{"compound": "Nb6InPb", "space_group": "Pm-3", "method": "WC", "remark": "doubtful: it includes the strain energy of another functional's geometry", "energy of mixing from Nb3Pb and Nb3In in the Pm-3n structure [meV/atom]": 2.330}